Ca3BiBrCl2 (P4/mmm, #123) / vdW-DF2 / Debye temperature Θ_D from the average sound velocity 245.2 K
CuSnAsTe (R3m, #160) / PBEsol / Debye temperature Θ_D from the average sound velocity 201.0 K
Co2SbAsSe2 (P21, #4) / PBEsol / Debye temperature Θ_D from the average sound velocity 438.4 K
Nb3Mo3RuRh (Pmm2) / PBEsol / Debye temperature Θ_D from the average sound velocity 406.4 K
Hf3Zn (P4/mmm, #123) / PBEsol / Debye temperature Θ_D from the average sound velocity 250.4 K
TlAlPAs (R3m, #160) / r²SCAN / Debye temperature Θ_D from the average sound velocity 282.8 K
hcp Ca / PET-OMAD-S (machine-learned potential) / Debye temperature Θ_D from the average sound velocity 213.3 K [lab value: Ca (fcc, Fm-3m): Debye temperature = 230 K]
Sr2MgIn3 (Cm) / PBEsol / Debye temperature Θ_D from the average sound velocity 229.8 K
Y6Pt3AlGa2 (C2, #5) / PET-OMat-S (machine-learned potential) / Debye temperature Θ_D from the average sound velocity 200.4 K
NiZn2Si (I4/mmm, #139) / HSE06 / Debye temperature Θ_D from the average sound velocity 324.4 K
MoAl7 (P2/m, #10) / PBEsol / Debye temperature Θ_D from the average sound velocity 449.8 K
LiAg3Ge2O6 (P21, #4) / PBEsol / Debye temperature Θ_D from the average sound velocity 258.9 K
TiRhAu (C2/c) / PBEsol / Debye temperature Θ_D from the average sound velocity 280.5 K
Rb2MnI4 (I4/mmm) / MACE-MPA-0 (machine-learned potential) / Debye temperature Θ_D from the average sound velocity 134.2 K
Rb2AuBr (R-3m, #166) / GAM / Debye temperature Θ_D from the average sound velocity 110.3 K
GaAlSb2 (C2/m) / PBEsol / Debye temperature Θ_D from the average sound velocity 258.1 K
Sc3InGaN5 (Imm2) / PBEsol / Debye temperature Θ_D from the average sound velocity 664.8 K
CuCd2AlSe4 (I-42m, #121) / PBEsol / Debye temperature Θ_D from the average sound velocity 226.0 K
MoAs2 (C2/m), started as C2/m / r²SCAN / Debye temperature Θ_D from the average sound velocity 442.6 K
PtSbTe (Pmn21, #31) / HSE06 / Debye temperature Θ_D from the average sound velocity 200.4 K
MgZrNi2 (P4/mmm) / PBEsol / Debye temperature Θ_D from the average sound velocity 359.3 K
Na2BeS2 (Ibam) / PBEsol / Debye temperature Θ_D from the average sound velocity 392.3 K
ordered Cs0.25Li0.75Br (Pm-3m, #221) / PBEsol / Debye temperature Θ_D from the average sound velocity 177.7 K
Sc2AlP (Cmcm) / PBEsol / Debye temperature Θ_D from the average sound velocity 485.1 K
Zr4CN3 (Amm2) / PBEsol / Debye temperature Θ_D from the average sound velocity 544.9 K
BaCdAsH (P4/nmm, #129) / PBEsol / Debye temperature Θ_D from the average sound velocity 239.8 K
RbSnH (Ama2, #40) / PBEsol / Debye temperature Θ_D from the average sound velocity 153.1 K
FePdPt2 (P4/mmm, #123) / PBEsol / Debye temperature Θ_D from the average sound velocity 320.3 K
NiCuP2 (P-3m1, #164) / PBEsol / Debye temperature Θ_D from the average sound velocity 389.4 K
ScPd2Au (P4/mmm) / PBEsol / Debye temperature Θ_D from the average sound velocity 330.6 K
In2Al2PAs3 (P-4m2, #115) / r²SCAN / Debye temperature Θ_D from the average sound velocity 329.0 K
Mo8NbW (P-1, #2) / PBEsol / Debye temperature Θ_D from the average sound velocity 443.7 K